Mg_5 on graphene, unreacted with the surface
functional: DFT-PBEsol
remark: the same calculation in r2SCAN+rVV10 missed its lab check; a larger cell may hold a lower, longer shape
energy of the heaped or upright form less the flat-lying form: -0.56 eV

gaseous SiF2I2, name: difluorodiiodosilane
functional: r2SCAN-D4//ωB97X-D3(BJ)
remark: this method's mean absolute error is over its lab check's limit
first vertical ionization energy: 9.63 eV

low-density non-crystalline InGaZnO4 (mass density 5.53 g/cm³), O atom (bonded to 2 In, 1 Ga and 1 Zn; to 1 In, 1 Ga and 1 Zn without the defect; 2.62 Å from the defect) at interstitial H (charge -1; as a hydroxyl; nearest metals In at 2.5 Å, Ga at 2.5 Å, Ga at 2.6 Å, Zn at 2.6 Å and In at 3.1 Å)
functional: DFT (r2SCAN)
remark: not checked against measurements; a learned potential made the glass; metals trap two of the electrons, and in HSE06 such forms are almost never as stable as charge +1; includes a lasting rearrangement of the glass; without the cell's charged background, about 0.2 eV higher per unit of positive charge; with the core hole its sign may differ
initial-state O 1s core-level binding energy shift relative to the O average in the defect-free film: -0.20 eV
defect-induced initial-state shift in the O 1s binding energy of the same atom: -0.07 eV

gas-phase dissociative attachment (e + V(SiH3)3 → SiH3 + V(SiH3)2⁻)
functional: B2GP-PLYP-D3(BJ)//ωB97X-D3(BJ)
remark: not checked against measurements; spin-contaminated
thermodynamic energy threshold E_thr at 0 K: -0.35 eV

transition state 1 of the aqueous Si(OH)3-NHSiH3 + H3PO4 reaction (Si-N cleavage, silicon nitride cluster model), 3 further explicit waters, etchant at 1 mol/L, associative path; at this point: Si-O forms
functional: B3LYP-D4/C-PCM
length of the Si–N bond to the leaving group: 1.840 Å
magnitude of the unstable-mode frequency: 50 cm^-1
forming Si–O bond distance: 2.851 Å
angle θ between the incipient bond and the bond to the leaving group (LG): 169 °

InP (F-43m), ordered alloy with carbon at a site fraction x = 1/8 on the phosphorus sublattice, neutral In8P7C cell of symmetry F-43m, in tension along [111], other stresses relaxed
functional: DFT (r2SCAN)
transverse strain ε_[1-10] under an applied tensile strain of 1%: -0.3 %
transverse strain ε_[1-10] under an applied tensile strain of 2.5%: -0.6 %
transverse strain ε_[1-10] under an applied tensile strain of 5%: -1.2 %
transverse strain ε_[1-10] under an applied tensile strain of 7.5%: -1.8 %
transverse strain ε_[1-10] under an applied tensile strain of 10%: -2.1 %
transverse strain ε_[1-10] under an applied tensile strain of 12.5%: -2.4 %

gas-phase dissociative electron attachment e⁻ + SeCl(OiPr) → Se(OiPr) + Cl⁻
functional: r2SCAN-D4//ωB97X-D3(BJ)
remark: not checked against measurements
thermodynamic energy threshold E_thr at 0 K: -0.89 eV

neutral Ti atom interacting with a neutral Ru atom in vacuum, lowest electronic state found, classical scattering by the repulsive part of the potential, Ru striking Ti at rest, by laboratory energy
functional: scalar-relativistic r2SCAN
remark: not checked against measurements
nuclear stopping cross-section Sn(E) at E = 311 eV: 481 eV Å²
nuclear stopping cross-section Sn(E) at E = 933 eV: 952 eV Å²
nuclear stopping cross-section Sn(E) at E = 3111 eV: 1820 eV Å²
nuclear stopping cross-section Sn(E) at E = 9334 eV: 2780 eV Å²

gaseous MoCl2(PMe3)2⁺, cation of: dichlorobis(trimethylphosphine)molybdenum
functional: ωB97M-V//ωB97X-D3(BJ)
remark: a ground state's spin is unsure
ground-state 2S + 1 value: 4

monoclinic (P21/c) ZrO2, clamped to the polar phase's (001) plane at -1% biaxial strain, in its own lowest orientation
functional: RPA@r2SCAN on r2SCAN+rVV10 geometries
remark: not checked against measurements
ΔE relative to the polar Pca2_1 film: -30.2 meV per formula unit

initially clean AlN(10-10) with 3.2 adsorbed HBr molecules per nm², 0.93 nm² cell
functional: rev-vdW-DF2//r2SCAN+rVV10
modification-induced vacuum level shift, measured against the potential deep inside the slab: 0.98 eV

Cu (111), bare, reaction RuO4 → RuO3* + O* at a full inhibitor layer of pyrrole (bound by pyrrole → C4H4N* + ½ H2; 4.0 per nm²), less one molecule per cell,, 1.48 nm² cell
functional: optB88-vdW//r2SCAN+rVV10
remark: not checked against measurements; a structure isn't fully relaxed
reaction energy to the adsorbed products, relative to the separated reactants: -2.09 eV

the reaction Ir(MeCp)(chd)* + O* → Ir(MeCp)* + cyclo[CH(O)CHCH2CH2CHCH]* on Ir(111), chd: 1,3-cyclohexadiene
functional: harmonic transition-state theory on r2SCAN+rVV10//rev-vdW-DF2
remark: the same calculation in rev-vdW-DF2 missed its lab check on barriers; the path may rise further; only an estimate, as no saddle converged
log10 of the site-normalized forward rate constant in s⁻¹ at unit coverages, 200 °C: 1.9
log10 of the site-normalized forward rate constant in s⁻¹ at unit coverages, 300 °C: 4.0
log10 of the site-normalized forward rate constant in s⁻¹ at unit coverages, 400 °C: 5.4
base-10 logarithm of the per-site reverse rate constant in s⁻¹ at 300 °C and unit coverages: -20.3

reaction Mo(EtCp)* → Mo(cyclo[C(CH2CH2)CHCHCHCH])* + H* on Mo(110)
functional: harmonic transition-state theory on RPBE//rev-vdW-DF2
lg(k_fwd/s⁻¹) at 200 °C: 4.5
lg(k_fwd/s⁻¹) at 300 °C: 5.9
lg(k_fwd/s⁻¹) at 400 °C: 6.9
base-10 logarithm of the per-site reverse rate constant in s⁻¹ at 300 °C and unit coverages: 4.1

HfSiO4 (I4_1/amd), tin at the hafnium position, charge -2, atom: Si with 4 O at 1.60 to 1.64 Å, 3.0 Å from the defect
functional: r2SCAN ΔSCF
remark: such values missed their lab check; the frozen core may make Si's shifts 10 to 20% too large
Si 2p core-level shift relative to the perfect crystal: -0.88 eV
initial-state Si 2p binding-energy shift with respect to the pristine crystal: -0.85 eV
final-state term of the Si 2p CLS (referenced to the defect-free bulk): -0.03 eV

the gas-phase reaction AlMe2(NEtMe) → AlMe2(NHMe) + C2H4
functional: PBE0-D3(BJ)
remark: not checked against measurements
ΔH(298 K) of reaction: 89.1 kJ mol⁻¹
entropy change of the reaction at 298 K and 1 bar: 167 J/(mol K)

YAG (Y3Al5O12), lanthanum at the aluminum position, on the 16a site with 6 O neighbours at a mean 1.92 Å
functional: DD-RSH-CAM
remark: this charge state isn't settled
closest lanthanum–oxygen distance, charge state +2: 2.23 Å
off-center displacement of La (charge state +2): 0.19 Å
closest lanthanum–oxygen distance, charge state +1: 2.28 Å
off-center displacement of La (charge state +1): 0.17 Å
closest lanthanum–oxygen distance, charge state 0: 2.29 Å
off-center displacement of La (charge state 0): 0.00 Å

amorphous HfO2 surface with an OH density of 6.7 nm⁻², dichlorobis(cyclopentadienyl)hafnium adsorbed on a full inhibitor layer of (dimethylamino)trimethylsilane (bound by SiMe3(NMe2) + H* → SiC3H9* + C2H7N; 2.5 per nm²), less one molecule per cell,, 1.19 nm² cell
functional: transition-state theory on r2SCAN+rVV10
remark: not checked against measurements; one patch of a glass that a learned potential made; with estimated vibrations
Ea(molecular desorption, 250 °C) in the Arrhenius rate law: 0.95 eV
log10 of the prefactor of molecular desorption in s⁻¹ at 250 °C: 17.6
log10 of the molecular desorption rate constant in s⁻¹ at 150 °C: 6.3
log10 of the molecular desorption rate constant in s⁻¹ at 250 °C: 8.5
log10 of the molecular desorption rate constant in s⁻¹ at 350 °C: 10.0

*AlClI2 → *AlI2 + *Cl on theta-CuAl2(001) (Al-terminated)
functional: harmonic transition-state theory on optB88-vdW//rev-vdW-DF2
remark: the same calculation in rev-vdW-DF2 missed its lab check on barriers
lg(k_fwd/s⁻¹) at 200 °C: 9.1
lg(k_fwd/s⁻¹) at 300 °C: 9.7
lg(k_fwd/s⁻¹) at 400 °C: 10.1
base-10 logarithm of the per-site reverse rate constant in s⁻¹ at 300 °C and unit coverages: 9.0
base-10 logarithm of the reactive sticking coefficient at 300 °C: 0.0

the gas-phase ion-pair formation e⁻ + Mo(cod)(CO) → Mo(CO)⁻ + cod⁺ + e⁻, cod: 1,5-cyclooctadiene
functional: r2SCAN-D4//ωB97X-D3(BJ)
remark: not checked against measurements; the double hybrid and the other functionals disagree; a ground state's spin is unsure
thermodynamic energy threshold E_thr at 0 K: 10.31 eV

GaAs, germanium at the gallium position, charge +1, no free-carrier scattering, 1e20 defects/cm³
functional: HSE06 (partly with r2SCAN force constants) + T-matrix and Boltzmann transport
remark: the same calculation in r2SCAN missed its lab check on dopants that give free carriers
average phonon-defect relaxation rate 1/τ at 0.5 THz, mass mismatch only: 1.8e-05 ns⁻¹
average phonon-defect relaxation rate 1/τ at 1 THz, mass mismatch only: 0.00036 ns⁻¹
average phonon-defect relaxation rate 1/τ at 1.5 THz, mass mismatch only: 0.0029 ns⁻¹
average phonon-defect relaxation rate 1/τ at 2 THz, mass mismatch only: 0.024 ns⁻¹
average phonon-defect relaxation rate 1/τ at 3 THz, mass mismatch only: 0.076 ns⁻¹
average phonon-defect relaxation rate 1/τ at 4 THz, mass mismatch only: 0.011 ns⁻¹

clean GaN(10-10), Cl atom (bonded to Ga of the surface) of the adsorbed product of the step HfCl4 → HfCl3* + Cl*, coverage 1.01 per nm²
functional: r2SCAN ΔSCF on r2SCAN+rVV10 geometries
remark: not checked against measurements; the product may have lower forms
chemical shift ΔEb of the chlorine 2p3/2 binding energy relative to chlorine bonded to hafnium in HfCl4 vapour: -3.05 eV
initial-state contribution to the Cl 2p3/2 core-level shift relative to Cl bonded to Hf in gas-phase HfCl4: -1.56 eV
Cl 2p3/2 final-state shift (screening part only) vs. Hf-bonded Cl in HfCl4(g): -1.49 eV

an O vacancy with added 2 H near the interface of amorphous Al2O3 on amorphous InGaZnO4, 2.5 Å into the amorphous InGaZnO4 from interface 2
functional: DFT (r2SCAN)
remark: one site in one model; includes a wider rearrangement of the stack; not checked against measurements
interstitial-H binding energy (positive if bound) relative to 2 separate H_i 4.7 Å into amorphous InGaZnO4, Fermi energy at the a-InGaZnO4 CBM: -0.84 eV

interstitial nitrogen in a monoclinic HfO2(010) stack between TiN(001) electrodes, enriched by 7.5 O per nm², in the electrode's outer plane at interface 1, 9.4×10¹³ per cm²
functional: DFT-PBEsol
remark: one site in one model; only its sign was checked against measurements
ΔSBH for electrons (positive = increase in effective work function): 0.06 eV